Simulation summary

crystal & space group & case & functional & remark & result \\
\hline
fully strained (unrelaxed in-plane) epitaxial Ru layer on Co(0001) & - & θ = 1 ML & r2SCAN+rVV10 & - & surface work function 5.40 eV; shortest bond from the contact layer to a substrate Co atom 2.57 angstrom; net Bader charge per atom of the first layer -0.13 e; magnitude of the Hirshfeld spin moment per top-layer atom 0.04 μ_B; first moment of the top layer's d-projected DOS relative to E_F -1.86 eV \\
dicobalt hexacarbonyl tert-butylacetylene adsorbed on α-quartz SiO2(0001) with 9.7 geminal silanols per nm² & - & not dissociated, surface concentration 0.70E14 cm-2 & rev-vdW-DF2//r2SCAN+rVV10 & the same calculation in r2SCAN+rVV10 missed its lab check & E_ad (negative values indicate attraction to the surface) -0.65 eV \\
thermal ALD of Mo on Mo(321) from Mo((CH3)3CN)2(N(CH3)2)2, then O2, then H2 & - & doses: 10 Pa for 2 s then 100 Pa for 10 s then 100 Pa for 10 s, with 5 s purges & a mean-field microkinetic model on optB88-vdW//rev-vdW-DF2 (worse than guessing on published processes) & this model missed its lab check; every site acts as a step edge in the model; the model has no sink for the precursor's carbon, so any that stays limits growth; saturation is unsure, as dense layers rebuild the surface; self-limited growth & net growth per cycle of molybdenum at a deposition temperature of 400 °C 0.85 atoms/nm² \\
the product complex of the gas-phase ligand exchange Pt(MeCp)(CH3)3 + AlH3 → PtH(CH3)3 + AlH2(MeCp) & - & singlet & ωB97M-V//ωB97X-D3(BJ) & not checked against measurements & ΔH(298 K) relative to separated reactants -132.6 kJ mol⁻¹ \\
bare Ru(0001) slab & - & C atom (in C6H13S; bonded to 2 H, C and S) of reacted HexSH (split into C6H13S (on Ru) and H (on Ru)), surface coverage 0.99 nm⁻² & r2SCAN ΔSCF on r2SCAN+rVV10 geometries & its lab check passed, but had no case like this; other products may be lower & binding energy of the C 1s photoemission line (zero at the Fermi level, calibrated using one measured line) 284.87 eV \\
otherwise H-covered Si(110) & - & reaction SiH2Cl* → SiH* + HCl(g) (elimination from an adsorbed fragment; the group's Cl leaves with one of its own H atoms) at two bonded surface atoms (Ge-SiH2Cl and Ge-H), 1.25 nm² cell & HSE06-D3(BJ)//r2SCAN+rVV10 & not checked against measurements & forward activation energy 2.76 eV; reverse barrier from the adsorbed products 0.16 eV; effective energy barrier including the desorption step (largest climb from any state to any later state) 2.91 eV \\
clean GaAs(111)A-2×2 & - & reaction CBr4(g) → CBr3* + Br* (dissociative adsorption; CBr3 goes to the As atom and Br to the Ga atom) at two bonded surface atoms (bare Ga and bare As), 1.66 nm² cell & HSE06-D3(BJ)//r2SCAN+rVV10 & r2SCAN+rVV10 missed its lab check on barriers; its electronic state is in doubt & forward reaction barrier from the adsorbed state 0.53 eV; TS energy vs. separated reactants -0.27 eV; ΔE‡_overall, largest rise from any state to a subsequent one 0.53 eV \\
θ-Al2Cu & - & Nb-on-Cu substitution (Nb_Cu) & PBEsol & not checked against measurements & lowest eigenvalue of the elastic dipole tensor (positive for lattice expansion) 9.0 eV; middle principal value of the elastic dipole tensor P_ij (positive = expands the crystal) 9.0 eV; highest principal component of the elastic dipole tensor, P_max (positive for expansion of the host) 10.4 eV \\
tungsten carbide WC & P-6m2 & isolated 0.99 nm thick (0001) slab, 7-layer slab, W-terminated on both sides & RPBE on rescaled r2SCAN geometries & this method missed its lab check on elements' work functions & Φ 4.82 eV \\
gaseous W(PF3) & - & name: (trifluorophosphine)tungsten & r2SCAN-D4//ωB97X-D3(BJ) & not checked against measurements; includes a large, rough spin-orbit shift; a ground state's spin is unsure & IP_vert 7.37 eV; IP_ad 6.95 eV \\
wurtzite Al0.75Sc0.25N with 2.08% Zn and 2.08% Si on the cation sublattice & - & 0 GPa, one Al34Sc12SiZnN48 quasirandom supercell, lowest of the unconstrained ferroelectric switching paths found, 48 formula units & r2SCAN+rVV10 & - & V‡ per cation site 22.75 Å3; c/a (TS) 1.552; calculated E_gap (at the transition state) 3.16 eV \\
GaN(10-10) with each topmost Ga capped by one OH and each topmost N by one H & - & etch step *Ga + *OH + HBr(g) → *Ga-Br + H2O(g) (HBr turning OH into H2O), 0.99 nm² surface cell & r2SCAN+rVV10 & - & post-reaction outward dipole of the simulation cell minus that of the pre-reaction surface (any gas-phase product excluded) -0.14 e Å \\
one Bi atom on free-standing monolayer 1T-HfSe2 with two Se vacancies, one in each face and as close as they can be & - & - & rev-vdW-DF2 on r2SCAN+rVV10 geometries & not checked against measurements; may not be converged; the empty opening is metastable; leaving the opening costs more & through-plane migration barrier across the sheet from the landing site 1.40 eV \\
Al-doped tetragonal (P42/nmc) Hf0.5Zr0.5O2 with Al on 6.25% of cation sites and compensating vacancies on 1.56% of O sites & - & epitaxial constraint: polar phase (001), biaxial strain 0%, orientation of lowest energy for this phase, 1 SQS, Hf15Zr15Al2O63 & PBEsol & the same calculation in r2SCAN+rVV10 missed its lab check; the tetragonal cell is distorted, and is tetragonal only on average & ΔE relative to the polar Pca2_1 film 13.0 meV per formula unit \\
180° ferroelectric domain wall on (110) in tetragonal KNbO3 & - & under -1% biaxial strain in the plane normal to the polar axis & PBEsol & not checked against measurements & domain-wall energy 19.3 mJ/m²; polarization change across the domain wall 91.0 μC/cm2 \\
aqueous conversion of [NiCl2(H2O)4] (octahedral, triplet) to [NiCl2(H2O)3] (square pyramidal, triplet) & - & atom balance closed with H2O(liq) & PBE0-D3(BJ)/SMD//B3LYP-D4 with no outer waters & not checked against measurements & Gibbs energy change under standard-state conditions at 25 °C 12.5 kJ mol⁻¹ \\